{"compound": "Heusler Fe₂MnSi", "system": "-2.4% uniaxial strain along [111]", "measured": "unstrained Fe2MnSi (L21, Fm-3m): saturation moment per atom 0.44 μB (spontaneous magnetisation at 4.2 or 5 K)", "method": "DFT (PBEsol)", "magnetization M [μ_B/atom]": 0.8}
{"compound": "cerium hexaboride (CeB₆)", "space_group": "Pm3̄m", "method": "DFT (r2SCAN)", "magnetization M [μ_B/atom]": 0.1}
{"compound": "Fe₃Pd", "space_group": "P6̄m2", "method": "WC", "magnetization M [μ_B/atom]": 2.1}
{"compound": "CoCrFe₂O₆", "space_group": "C2/m", "method": "DFT (r2SCAN)", "magnetization M [μ_B/atom]": 0.1}
{"compound": "Co3Pd", "space_group": "Imm2", "system": "-3.6% biaxial strain in the (010) plane", "method": "DFT (PBEsol)", "magnetization M [μ_B/atom]": 1.3}
{"compound": "BaMn₄O₆", "space_group": "P4̄m2", "method": "PBE+U", "magnetization M [μ_B/atom]": 0.0}
{"compound": "Co₅Cu", "space_group": "P3̄m1", "system": "-0.8% biaxial strain in the (0001) plane", "method": "DFT (PBE)", "magnetization M [μ_B/atom]": 1.4}
{"compound": "CoAgNi", "space_group": "P3m1", "method": "DFT (r2SCAN)", "remark": "doubtful", "magnetization M [μ_B/atom]": 0.0}
{"compound": "B₂FeN₃", "space_group": "R32", "system": "spins ferromagnetic", "method": "DFT (PBEsol)", "magnetization M [μ_B/atom]": 0.2}
{"compound": "GaMg₃V₂", "space_group": "Fd3̄m", "method": "DFT (PBE)", "magnetization M [μ_B/atom]": 0.0}
{"compound": "Fe3Al", "space_group": "Pm-3m", "system": "at 12 GPa", "measured": "Fe3Al (Fm-3m) at ambient pressure: saturation moment per atom 1.3 μB", "method": "DFT (PBE)", "magnetization M [μ_B/atom]": 1.7}
{"compound": "WVS2Se2", "space_group": "P-6m2", "system": "-1% uniaxial strain along [1-100]", "method": "DFT-LDA", "magnetization M [μ_B/atom]": 0.0}
{"compound": "gadolinium oxysulphide (Gd₂O₂S)", "space_group": "P3̄m1", "system": "on the lattice of Lu2O2S", "method": "LAK", "magnetization M [μ_B/atom]": 2.8}
{"compound": "BrMn₂P", "space_group": "P3m1", "method": "DFT (r2SCAN)", "magnetization M [μ_B/atom]": 0.0}
{"compound": "chromium(III) nitride (CrN)", "space_group": "I4/mmm", "method": "revPBE", "magnetization M [μ_B/atom]": 0.0}
{"compound": "CrLaO₆Te", "space_group": "P312", "method": "DFT (PBEsol)", "magnetization M [μ_B/atom]": 0.3}
{"compound": "Pt2MnGa", "space_group": "Fm-3m", "method": "MS2", "magnetization M [μ_B/atom]": 1.1}
{"compound": "FeInMnO₄", "space_group": "Imma", "method": "PBE+U", "magnetization M [μ_B/atom]": 0.0}
{"compound": "AlFeNi₂", "space_group": "P4/mmm", "method": "DFT (PBE)", "magnetization M [μ_B/atom]": 0.8}
{"compound": "Co₂F₉K₃Ni", "space_group": "R3̄m", "method": "DFT (r2SCAN)", "magnetization M [μ_B/atom]": 0.5}
{"compound": "Ba2FeNbO6", "space_group": "P4/mmm", "method": "LDA (VWN)", "remark": "not the ground state", "magnetization M [μ_B/atom]": 0.4}
{"compound": "Co₂GeZn", "space_group": "Fm3̄m", "method": "WC", "magnetization M [μ_B/atom]": 0.0}
{"compound": "Cr₂SbTe", "space_group": "P6̄m2", "method": "DFT (r2SCAN)", "magnetization M [μ_B/atom]": 1.7}
{"compound": "Co₃Fe", "space_group": "P4/mmm", "system": "-1% biaxial strain in the (001) plane", "method": "rev-vdW-DF2", "magnetization M [μ_B/atom]": 1.8}